Calculated properties

Formula; Theory; d(Al–F) at the transition state for the bond being cleaved [angstrom]; Imaginary frequency of the transition state (magnitude, rigid slab) [cm^-1]; Bader charge on the adsorbate in the transition state (net) [e]; Change in forward activation energy on including zero-point energy [eV]
elementary step AlF2* + * → AlF* + F* on Ru(0001); rev-vdW-DF2; 2.66; 129; 0.25; -0.03
the reaction Al(C2H5)F* → Al(C2H5)* + F* on Al/Rh-terminated RhAl(110); rev-vdW-DF2; 2.62; 120; 0.18; -0.02
elementary step AlF2* + * → AlF* + F* on W(110); rev-vdW-DF2; 3.13; 10; -0.10; -0.02
AlFI* → AlI* + F* on Al/Co-terminated CoAl(110); rev-vdW-DF2; 2.69; 135; -0.06; -0.02